DFT results

At the r²SCAN level, an O atom (bonded to 4 Zn; 3.63 Å from the defect) at an O vacancy holding one H (charge +1; as H on metal; the missing O was bonded to 1 In and 2 Ga; nearest metals In at 2.0 Å, Ga at 2.7 Å, Ga at 2.9 Å, Zn at 3.2 Å and Zn at 3.3 Å) in amorphous InGaZnO4 of low density (4.75 g/cm³) (remark: not checked against measurements; a learned potential made the glass; includes a lasting rearrangement of the glass; without the cell's charged background, about 0.2 eV higher per unit of positive charge; with the core hole its sign may differ) shows an O 1s BE shift (initial state only) vs. mean O BE of the defect-free film of 0.05 eV and an initial-state contribution to the O 1s binding energy shift, referenced to the same atom with no defect present of 0.11 eV.